Simulation summary

| Crystal | Space group | System | Method | Remark | Result |
|---|---|---|---|---|---|
| C15 ZrMo2 | Fd-3m | neutral Mo-on-Zr antisite, 24-atom cell | DFT-r2SCAN | - | N(E) within ~0.4 eV of E$_F$ 0.618 states/eV per atom |
| TaPt$_2$S$_4$Se$_2$ | P$\bar{3}$m1, no. 164 | I dopant on a Se site, substituted fraction x = 1/8 | vdW-DF-C09 | doubtful: it includes the strain energy of another functional's geometry | substitution energy 0.20 eV |